r²SCAN gives gallium(III) antimonide (GaSb) (F-43m) (in shear on (001) along [100], other stresses relaxed) a separation of the gallium–antimony neighbours most extended by the load when sheared to 0% strain of 2.657 Å, a separation of the gallium–antimony neighbours most extended by the load when sheared to 1.4% strain of 2.662 Å, a separation of the gallium–antimony neighbours most extended by the load when sheared to 3.5% strain of 2.672 Å, a separation of the gallium–antimony neighbours most extended by the load when sheared to 7% strain of 2.688 Å, a separation of the gallium–antimony neighbours most extended by the load when sheared to 10.5% strain of 2.707 Å and a separation of the gallium–antimony neighbours most extended by the load when sheared to 14% strain of 2.726 Å. r2SCAN ΔSCF on r2SCAN+rVV10 geometries predicts that a Br atom (in Br3Ti; bonded to Ti, and to Ru of the surface) of reacted TiBr4 (split into Br3Ti (on O and Ru) and Br (on Ru)) on Ru(0001)-(2×2) with 0.25 ML of O in hcp sites (coverage 0.99 per nm²) (remark: not checked against measurements; other products may be lower) has a Br 3d5/2 binding energy shift relative to Br bonded to Ti in gas-phase TiBr4 (work function of the adsorbate-free surface added) of -1.86 eV, a Br 3d5/2 BE shift, initial-state part (adsorbate-free surface WF added, reference: Br bonded to Ti in gas-phase TiBr4) of 0.35 eV and a Br 3d5/2 BE shift due to final-state effects, referenced to Br bound to Ti in TiBr4 vapor (WF of the adsorbate-free surface added to the BE) of -2.21 eV. DD-r2SCAN gives carbon on the oxygen site neighboring lanthanum on the zirconium site (C_O–La_Zr) in baddeleyite (zirconium(IV) oxide) (in its lowest form at each charge) (remark: not checked against measurements) a transition level ε(0/1−) measured from the VBM of 3.69 eV, a d(ET − EV)/dp, 0/-1 level of -11 meV/GPa and a shift per unit pressure of the (0/-1) trap depth measured from the conduction band edge, EC − ET of 13 meV/GPa. HSE predicts that a near-interface V_Si under pseudomorphic Ge on the (001) face of Si (2.1 Å into the Si from interface 1, at a site bonded to 4 Si) (remark: one site in one model; the defect moves or rebonds away from this site) has a net magnetic moment (spin only) in charge state -1 of 1 Bohr magnetons, a d(Si–Si), shortest across the vacancy in the -1 charge state of 2.35 Å and a largest Hirshfeld atomic magnetic moment, on Si, in charge state -1 of 0.21 Bohr magnetons. optB86b-vdW on r2SCAN geometries predicts that vacancy-assisted molybdenum migration in iridium monosilicide (IrSi) (Pnma) (on Ir's site, paired with a vacancy of Ir, axes b < a < c) (remark: the same calculation in r2SCAN missed its lab check; an upper bound) has a diffusion activation energy at constant vacancy concentration of 2.59 eV. HSE predicts that an O atom (bonded to 3 Al at 1.79 to 1.85 Å; 2.6 Å from the defect's centre; 3.0 Å into the amorphous Al2O3 from the interface) at an O vacancy (charge +2; 2.1 Å into the amorphous Al2O3 from the interface) in a stack of a-Al2O3/a-In3GaZn2O8 stack (remark: one small model of the interface; includes a wider rearrangement of the stack; atoms move off their sites) has an IAO-derived net atomic charge q(O) in the ground state of -0.89 e. r²SCAN predicts that a free-standing 0.42 nm thick (10-10) film of Ni2Al3 (P-3m1) (4 atomic layers, both faces Al-terminated, 300 K, current along [1-210]) (remark: not checked against measurements; very sensitive to the Fermi level) has a ballistic conductance per unit width for a Fermi level shift of -0.2 eV of 0.990 G₀/nm, a ballistic conductance per unit width for a Fermi level shift of -0.1 eV of 0.861 G₀/nm, a ballistic conductance per unit width for a Fermi level shift of +0.1 eV of 3.84 G₀/nm and a ballistic conductance per unit width for a Fermi level shift of +0.2 eV of 4.97 G₀/nm. DD-PBE0 gives an O vacancy in amorphous In-Zn oxide (In:Zn = 1:2) (156-atom sample no. 5) (remark: a learned potential made the glass; not checked against measurements) an energy separation EC − ET for the +2/0 transition between the lowest-energy sites of the two charge states of -0.10 eV. B3LYP-D4/C-PCM gives the second transition state of Si-O bond rupture in Si(OSiH3)3-OSiH3, modelling SiO2, by HF2⁻(aq) with NH4⁺(aq) (3 further explicit waters, etchant at 1 mol/L, its parts already together, associative path; at this point: Si-O breaks and 2 H transfers) a silicon–oxygen separation along the bond to the leaving group of 1.903 Å and an imaginary frequency (absolute value) of 582 cm-1. DD-r2SCAN predicts that copper on the zinc site (Cu_Zn) in zinc monoselenide (ZnSe) (net spin 1 μB at charge 0 and 0 μB at charge -1) (remark: such values missed their lab check) has an Eem^vert (e⁻ capture, initial q = 0) of 1.74 eV, a vertical defect-to-conduction-band transition energy, initial charge -1 of 2.14 eV, a classical (Franck-Condon) emission energy for radiative hole capture at charge -1 of 0.67 eV and a vertical photoionization energy for hole emission from charge state 0 of 1.07 eV. PBE0-D3(BJ)//ωB97X-D3(BJ) predicts that the protonolysis reaction WO(OH)F3(g) + H2O(g) → WO(OH)2F2(g) + HF(g) (remark: the same calculation in ωB97M-V missed its lab check on activation energies; the saddle lies below the separated products) has a Δ‡H at 298 K (singlet PES, referenced to separated reactants) of -0.2 kJ mol⁻¹. HSE predicts that boron on the silicon site neighboring zirconium on the silicon site (B_Si–Zr_Si) in low quartz (silicon(IV) oxide) (in its lowest form at each charge) (remark: the supercell may bias an open shell's anisotropy; not checked against measurements) has a hydrostatic strain-induced shift in formation energy for charge state q = 0 at ΔV/V = -1.5% of 22 meV, a hydrostatic strain-induced shift in formation energy for charge state q = 0 at ΔV/V = +1.5% of -21 meV, a strain-induced shift in formation energy under -2% in-plane biaxial strain on (001), charge state q = 0 of 32 meV, a ΔE_form (-1% strain, uniaxial stress ∥ [100], q = 0, most stable orientation) of -48 meV and a ΔE_form (+1% strain, uniaxial stress ∥ [100], q = 0, most stable orientation) of -46 meV.